DFT results

Q: What does optB88-vdW//rev-vdW-DF2 give for the dissociation of adsorbed CHCHCH into adsorbed CHCHC and H on Rh(211) (remark: the same calculation in rev-vdW-DF2 missed its lab check)?
A: The reaction barrier measured from the adsorbed reactant is 0.29 eV.

Q: What does r2SCAN+rVV10//rev-vdW-DF2 give for the dissociation of adsorbed CH$_{3}$CCH into adsorbed CH$_{3}$CC and H on Ru(0001) (remark: the same calculation in rev-vdW-DF2 missed its lab check)?
A: The reaction barrier measured from the adsorbed reactant is 0.61 eV and the transition-state energy referenced to the vapour-phase reactant is -2.77 eV.

Task: estimate the r2SCAN+rVV10//rev-vdW-DF2 result for the reaction MoO3* → MoO2* + O* on Mo(321) (remark: the same calculation in rev-vdW-DF2 missed its lab check).
Answer: reaction barrier measured from the adsorbed reactant 0.09 eV and transition-state energy referenced to the vapour-phase reactant -7.89 eV